First-principles data

Within rMS-RPBEl, Fe substituting for P (Fe(P)) in enargite-type Cu3PS4 (1 in every 4 substituted) is found to have a net spin moment of the cell of 3 μB and a largest spin moment on one atom of 3.088 μB.
Within hybrid DFT (HSE06), Pd substituting for Mn (Pd(Mn)) (next to 6 Al and 6 Mn) in rhombohedral Mn5Al8 (1 in every 10 substituted) is found to have a substitution energy of -2.00 eV.
The (1 0 0) surface of ordered Mg0.4Cd0.6Te (Imm2) (d_slab = 4.6 Å) was studied in DFT (r2SCAN), where its ionization energy equals 5.87 eV.
Within DFT (r2SCAN), a neutral B interstitial defect (B(i)) in Hf4CuGa (P4/mcc) (24-atom supercell) is found to have a density of states within about 0.4 eV of the Fermi level of 0.901 states/eV per atom.
Sc2ZrAl6 (P6/mmm) was studied in DFT (r2SCAN), where its formation energy equals -0.52 eV per atom.
Na3Cu3P2Se2S6 (P1) was studied in PET-OMat-S+D3(BJ) (machine-learned potential), where its volume equals 20.1 Å³ per atom.
K3Na3AsP2H3 (R3) was studied in PET-MAD-S 1.6 (machine-learned potential), where its volume equals 23.1 Å³ per atom.
Within hybrid DFT (HSE06), O substituting for F (O(F)) (next to 1 Sc) in ScAg2CoF7 (Imma) (1 in every 28 substituted) (remark: not the ground state; doubtful) is found to have a theoretical gap between filled and empty levels of 0.077 eV.